Calculated properties

Formula & Space group & Theory & Result \\
\hline
LiHoGe & P$\bar{6}$2m & r²SCAN & incompressibility 66 GPa \\
NdBi$_{2}$O$_{4}$Cl & P4/mmm & r²SCAN & density 7.85 g/cm³; decomposition energy ΔE$_{d}$ (compound minus competing phases) -59 meV atom⁻¹ \\
Tb$_{2}$Ir$_{2}$Ga (101) surface & C2/c & r²SCAN & surface energy γ 1.30 J m-2 \\
CaFe2P2 & I4/mmm & r²SCAN & density 4.42 g/cm³; decomposition energy ΔE$_{d}$ (compound minus competing phases) -48 meV atom⁻¹; cohesive energy E$_{c}$ 4.39 eV/atom; DOS(E$_{F}$) 0.11 per eV per atom \\
La$_{8}$MnIr$_{24}$Ga$_{15}$ & Cmm2 & r²SCAN & modulus of elasticity in shear 90 GPa; Young's modulus 233 GPa \\
Ti$_{3}$Pd$_{7}$ (10$\bar{1}$) surface & C2/m & r²SCAN & WF 3.96 eV \\
ZnAlSbTe & R3m & HSE06+D3 & calculated bandgap energy 1.96 eV \\
Sb6As2Te3 & R-3m & r²SCAN+D4 & formation enthalpy 0.02 eV/atom \\
Sc$_{3}$Te (010) surface & Cmcm & r²SCAN+rVV10 & surface energy γ 1.07 J m-2 \\
Y$_{5}$Ni$_{2}$Bi & I4/mcm & r²SCAN+rVV10 & density 6.48 g/cm³; decomposition energy ΔE$_{d}$ (compound minus competing phases) 21 meV atom⁻¹; cohesive energy E$_{c}$ 4.74 eV/atom; DOS(E$_{F}$) 0.83 per eV per atom \\
Mg2CdTeSe2 & P63mc & r²SCAN+rVV10 & incompressibility 46 GPa \\
ZnBeSe$_{2}$ (110) surface & I$\bar{4}$2d & r²SCAN & adsorption energy of NH$_{3}$ calculated with the r²SCAN functional -1.49 eV \\